Calculated properties

r2SCAN run on NbAgSe2 (P6_3/mmc) finished: magnetic moment = 0.0 μB/atom
r2SCAN run on KNO (P-1) finished: magnetic moment = 0.0 μB/atom
PBEsol run on ZnBePd2 (P4/mmm) finished: magnetic moment = 0.0 μB/atom
r2SCAN run on Mo2CsSbO8 (Pccm) finished: magnetic moment = 0.0 μB/atom
r²SCAN+D4 run on BiLi3SeBr4 (R3m) finished: magnetic moment = 0.0 μB/atom
r2SCAN run on Nb2TaGe (P4_2/mmc) finished: magnetic moment = 0.0 μB/atom
r²SCAN+rVV10 run on ZnYNaSe3 (R3m) finished: magnetic moment = 0.0 μB/atom
optB86b-vdW run on TeI (R-3m) finished: magnetic moment = 0.0 μB/atom